DFT results

We ran GGA-PBEsol on neutral O in an interstitial position in cubic Ga4AsP3 (P-43m, No. 215) (32-atom supercell, elemental reference states) (remark: doubtful: it includes the strain energy of another functional's geometry) and found that its formation energy is -1.32 eV.
When a neutral Co-on-Ni antisite in orthorhombic CoNiSi4 (Pmmn, No. 59) (24-atom supercell, elemental reference states) is calculated with DFT-LDA (remark: doubtful: it includes the strain energy of another functional's geometry), the formation energy is -0.24 eV.
When a neutral Zn-site vacancy (next to 4 Te) in trigonal Zn3SSeTe (P3m1, No. 156) (36-atom supercell, elemental reference states) is calculated with PET-OMat-S (machine-learned potential), the formation energy is 1.39 eV.
When a neutral O-site vacancy (site 3 of 6) in orthorhombic HfZr3O8 (Pmm2, No. 25) (24-atom supercell, elemental reference states) is calculated with GGA-PBEsol, the formation energy is 6.00 eV.
We ran DFT-LDA on a neutral Se-site vacancy in trigonal Ti2S3Se (P3m1, No. 156) (24-atom supercell, elemental reference states) and found that its formation energy is 1.10 eV.
When a neutral Sb-site vacancy in InSb (32-site supercell, μ_Sb at the Sb-rich limit) is calculated with GGA-PBEsol (remark: doubtful: it includes the strain energy of another functional's geometry), the formation energy is 1.80 eV.
We ran PET-OMat-S (machine-learned potential) on neutral H in an interstitial position in half-Heusler TiCoSb (24-atom supercell, elemental reference states) and found that its formation energy is 0.62 eV.
We ran GGA-PBEsol on a neutral Ge-site vacancy (next to 1 Ge and 3 Si) in trigonal Ge2Si (P3m1, No. 156) (24-site supercell, μ_Ge at the Ge-rich limit) (remark: doubtful: it includes the strain energy of another functional's geometry) and found that its formation energy is 2.24 eV.
We ran SevenNet-l3i5 (machine-learned potential) on a neutral O vacancy (next to 3 Mg and 1 Zn) in MgZnO2 (P3m1) (36-atom cell, from the pure elements) and found that its formation energy is 5.72 eV.
We ran PET-MAD-S 1.6 (machine-learned potential) on a neutral Hf-on-Pt antisite in a sheet of HfZrPtS6 (36-atom supercell, elemental reference states) and found that its formation energy is -4.84 eV.
We ran GGA-PBE on a neutral Al-on-Cu antisite in chalcopyrite CuAlSe2 (32-atom supercell, elemental reference states) and found that its formation energy is 2.22 eV.
When a neutral O interstitial in orthorhombic Ge2N2O (Cmc2_1, No. 36) (30-atom supercell, elemental reference states) is calculated with MACE-MPA-0 (machine-learned potential), the formation energy is 0.85 eV.
When a neutral Mn-on-B antisite in AlB2-type MnB2 (24-site supercell, μ_B at the B-rich limit) is calculated with MACE-MPA-0 (machine-learned potential), the formation energy is 3.63 eV.
When a neutral Mo-site vacancy in trigonal HfMoC (P3m1, No. 156) (27-atom supercell, elemental reference states) is calculated with WC (remark: doubtful: it includes the strain energy of another functional's geometry), the formation energy is 4.17 eV.
When a neutral In-site vacancy (site 5 of 6) in monoclinic In4As3Sb (Cm, No. 8) (32-atom supercell, elemental reference states) is calculated with r²SCAN, the formation energy is 2.99 eV.
When a neutral Mg interstitial in trigonal MgCdTe2 (P3m1, No. 156) (36-atom supercell, elemental reference states) is calculated with MACE-MPA-0 (machine-learned potential), the formation energy is 0.70 eV.
When a neutral Si-site vacancy (site 6 of 7) in triclinic SnGe4Si7 (P1, No. 1) (24-atom supercell, elemental reference states) is calculated with DFT-LDA (remark: doubtful: it includes the strain energy of another functional's geometry), the formation energy is 1.82 eV.
When a neutral Pb-on-Si antisite in PbSiC2 (P-4m2) (32-atom cell, from the pure elements) is calculated with PBE+D3, the formation energy is 3.21 eV.
When a neutral O-site vacancy (next to 1 Ga and 2 Si) in monoclinic Ga2Al2SiO8 (C2/m, No. 12) (26-atom supercell, elemental reference states) is calculated with GGA-PBE (remark: doubtful: it includes the strain energy of another functional's geometry), the formation energy is 4.37 eV.
When a neutral Ga-site vacancy in trigonal GaAlP2 (P3m1, No. 156) (36-atom supercell, elemental reference states) is calculated with GGA-PBE (remark: doubtful: it includes the strain energy of another functional's geometry), the formation energy is 4.26 eV.
When a neutral Nb interstitial in orthorhombic NbMoGe4 (Pmc2_1, No. 26) (24-atom supercell, elemental reference states) is calculated with MACE-MPA-0 (machine-learned potential), the formation energy is 3.47 eV.
When a neutral Mg vacancy (site 1 of 2) in Mg6SeSTe4 (C2/m) (36-atom cell, from the pure elements) is calculated with GGA-PBEsol, the formation energy is 2.75 eV.
We ran DFT-LDA on a neutral C interstitial in Ti8N5 (P-4m2) (26-atom cell, Ti-rich) (remark: doubtful: it includes the strain energy of another functional's geometry) and found that its formation energy is -2.07 eV.
When a neutral Ni-site vacancy (4-fold site) in tetragonal Ni3S4 (I4_1/amd, No. 141) (28-site supercell, μ_Ni at the Ni-rich limit) is calculated with GGA-PBEsol, the formation energy is 1.55 eV.